Calculated properties

Bi2Te2S, isolated sheet by DFT-PBE → E_vac − E_CBM 4.44 eV
Hf2S3Se [Cm], isolated sheet, 2-layer stack by r2SCAN+D3(BJ)+SOC → cleaving energy 0.34 J/m²